Simulation summary

Compound	Space group	Case	Method	Calculated bandgap [eV]	measured
Ag3Ni3Sn2	Pmm2	-	GGA-PBE	0.0	-
cubic SrTiO3	Pm-3m	+1.5% uniaxial strain along [111], other dimensions held	rev-vdW-DF2	1.7	unstrained SrTiO3 (Pm-3m): band gap 3.2 eV (298 K)
orthorhombic La2Ti2O7	No. 36	uniaxial [010] strain of -3.6%, laterally clamped	PBE+rVV10L	2.8	unstrained La2Ti2O7 (monoclinic perovskite, P21): band gap 3.8 eV
tetragonal Ge2 Pb1 Si1	No. 115	+2.4% [100] uniaxial strain	GGA-PBEsol	0.0	-
gray antimony (Sb)	-	[0001], [1-100] shear strain component = +4.5%	WC	0.0	unstrained Sb (amorphous): band gap 0.1 eV
α-NaBH4	No. 216	-	HSE06@PBE	7.7	-
cubic BaF2	No. 225	-	revPBE	6.7	band gap 10.59 eV (fluorite, low temperature)
rhombohedral As4 In5 Sb1	No. 160	-	r²SCAN	0.0	-